PdNi$_{5}$Te$_{3}$Se$_{5}$ [Cm, monoclinic] was studied in MACE-MPA-0 (machine-learned potential), where its Hill shear modulus equals 24.26 GPa, its Young's modulus E in the Hill approximation equals 66.52 GPa, its highest phonon frequency at q = 0 for the cell used in the calculation equals 230.4 cm-1, its ΔE$_{mix}$ vs. F-43m PdNi$_{5}$Se$_{8}$ and F-43m PdNi$_{5}$Te$_{8}$ equals 4.502 meV atom⁻¹, its Hill-averaged Poisson ratio equals 0.371 and its polycrystalline longitudinal elastic wave velocity v$_{l}$ equals 4.107 km s⁻¹.
Within HISS, PdNiAuIn2 [P3m1] is found to have a calculated bandgap of 0.00 eV.
Within rev-vdW-DF2, Ga$_{3}$InSe$_{2}$S$_{2}$ [Cm, monoclinic] is found to have a m$_{h}$* (harmonic average over directions) of 0.260 mₑ.
cuprite (Cu$_{2}$O) was studied in MS2, where its calculated largest E$_{g}$ near the Fermi energy equals 0.676 eV and its calculated energy gap between occupied and unoccupied states equals 0.676 eV. Experimentally, it has a band gap of 2.17 eV (cubic, 298 K).
Al$_{4}$PAs$_{2}$Sb [I-4, tetragonal] was studied in mTASK, where its effective mass of electrons equals 0.28 mₑ.
Within TASK, indium incorporated on the iron sublattice in Li$_{2}$FeBr$_{4}$ [Cmmm, orthorhombic] (1 of 4 replaced) (remark: doubtful: the moment doesn't fit the electron count, so bands are partly filled on this k-mesh) is found to have a total spin moment m$_{s}$ of the cell of 12.26 μB and a largest local spin magnetic moment μ$_{spin}$ of 3.614 μB.
a (100)-oriented Ag$_{2}$HgGeSe$_{4}$ surface [I-42m, tetragonal] (8.8 Å thick) was studied in HSE06 (remark: doubtful: it includes the strain energy of another functional's geometry), where its surface energy per unit area equals 0.42 J/m2.
Phosphorus incorporated on the carbon sublattice in Nb$_{4}$C$_{2}$SiGe [P-6m2, hexagonal] (1 of 8 replaced) was studied in PBEsol, where its ΔE$_{sub}$ equals 0.77 eV.
a (0001)-oriented TaRu$_{3}$ surface [P6$_{3}$/mmc, hexagonal] (6.5 Å thick) was studied in v2-sregTM, where its electron work function equals 4.70 eV.
Antimony incorporated on the selenium sublattice (site 7 of 8) in HfZrSn$_{2}$Se$_{8}$ [P3m1, trigonal] (1 of 32 replaced) was studied in r2SCAN+D3(BJ), where its unit cell dimension a equals 3.799 Å, its c lattice constant equals 24.78 Å, its average of the 3 shortest interatomic distances from the doping site equals 2.921 Å and its change in cell volume per atom equals -0.155 %.
a (100)-oriented RuRh$_{2}$Pt surface [I4/mmm, tetragonal] (7.6 Å thick) was studied in r2SCAN+SOC, where its calculated bandgap equals 0.00 eV.
A neutral Ga vacancy in Zr10Ga3Bi3 [P-62m] (32-atom cell, from the pure elements) was studied in r2SCAN+SOC (remark: doubtful: it includes the strain energy of another functional's geometry), where its E$_{f}$ equals 3.83 eV.
a (100)-oriented MnAu$_{2}$Ag surface [I-4m2, tetragonal] (8.0 Å thick) was studied in PBEsol, where its electron work function equals 4.62 eV.
Within HSE06, S substituting for Se (next to 3 Cu and 1 Ge) in Cu2GeSe3 [Cmc21] (1 in 18) is found to have a calculated largest E$_{g}$ near the Fermi energy of 0.811 eV and a calculated energy gap between occupied and unoccupied states of 0.811 eV. Measurements on undoped Cu2GeSe3 (Imm2) find a band gap of 0.8 eV.
Within r²SCAN, a (11-20)-oriented MnPtAl surface [P6$_{3}$/mmc, hexagonal] (8.6 Å thick) is found to have an electron work function of 4.81 eV.
Within PBEsol, carbon incorporated on the germanium sublattice in Cu$_{2}$GeTe$_{3}$ [Cm, monoclinic] (1 of 5 replaced) is found to have a ΔE$_{sub}$ of 3.32 eV.